monoclinic As2MgO8Sn in C2/m, no. 12
functional: hybrid DFT (HSE06)
ρ: 4.680 g/cc
mean nearest-neighbor separation: 1.733 angstrom
lattice constant a: 8.209 angstrom
lattice constant b: 5.497 angstrom
unit-cell parameter c: 6.620 angstrom
β (conventional cell): 91.42 °

tetragonal GeI2O2Sn in P4mm, no. 99
functional: r2SCAN+rVV10
ρ: 5.987 g/cc
mean nearest-neighbor separation: 2.570 angstrom
lattice constant a: 3.700 angstrom
unit-cell parameter c: 9.666 angstrom
I-site bond distance averaged over the first neighbor shell: 3.726 angstrom

rhombohedral BiFe2LaO6 in R-3, no. 148
functional: DFT (r2SCAN)
remark: not the ground state
ρ: 6.157 g/cc
mean nearest-neighbor separation: 2.021 angstrom
lattice constant a: 5.591 angstrom
unit-cell parameter c: 16.60 angstrom
mean bond length between the Fe site and its 3 nearest neighbours: 1.930 angstrom

KSmO2 in R-3m
functional: DFT (PBEsol)
ρ: 5.548 g/cc
mean nearest-neighbor separation: 2.457 angstrom
lattice constant a: 3.532 angstrom
unit-cell parameter c: 18.40 angstrom
mean bond length between the O site and its 6 nearest neighbours: 2.570 angstrom
observed: density = 5.45 g/cm³ (α-NaFeO2 type, X-ray density), a = 3.55, c = 18.55 Å (α-NaFeO2 type, X-ray powder diffraction)